DFT results

We ran rev-vdW-DF2 on the reaction cyclo[C(CH2CH3)CH2CH2CH2CHCH]* → cyclo[C(CH2CH3)CH2CH2CHCHCH]* + H* on Ru(10-11) and found that its carbon-hydrogen distance in the activated complex (bond being broken) is 1.42 Å, its rigid-slab imaginary frequency at the first-order saddle point, given as a positive number is 605 cm-1, its q$_{Bader}$(ads) at the TS is -0.31 e and its ZPVE correction to the forward barrier height is -0.12 eV.